First-principles data

Compound & Symmetry & Functional & Remark & Average electron effective mass [m_e] \\
\hline
ordered Mg$_{0.5}$Zn$_{0.5}$Hf$_{0.5}$Ti$_{0.5}$N$_2$ & P2/m, no. 10 & r²SCAN & doubtful & 0.55 \\